{"compound": "Si0.5Ge0.5(100)-(2×1) with one H on each dimer atom, then H replaced by Cl at 4.9 per nm²", "system": "recoil ejection of GeCl from the surface, kick along the outward normal to the group GeCl as a whole, which has 2 Ge-Si and 1 Ge-Ge bonds to the surface and whose Ge lies 2.10 Å below the highest atom, 1.22 nm² cell at 0 K, one trajectory after a recoil of 7.221 eV", "method": "r²SCAN molecular dynamics", "normal translational energy of GeCl at t = 16.19 fs [eV]": 6.25, "normal translational energy of GeCl at t = 31.59 fs [eV]": 4.50, "normal translational energy of GeCl at t = 51.39 fs [eV]": 2.79, "normal translational energy of GeCl at t = 75.59 fs [eV]": 1.94, "normal translational energy of GeCl at t = 104.19 fs [eV]": 1.37, "normal translational energy of GeCl at t = 139.39 fs [eV]": 0.87}